First-principles data

TaTi$_2$C$_2$N (I4mm) was studied in WC (remark: doubtful: it includes the strain energy of another functional's geometry), where its formation energy equals -1.31 eV/atom.
aluminum gallium arsenide (Al$_4$Ga$_3$As$_7$) (R3m) (R3m order with 29% unlike pairs) was studied in PBE, where its formation energy equals -0.43 eV/atom.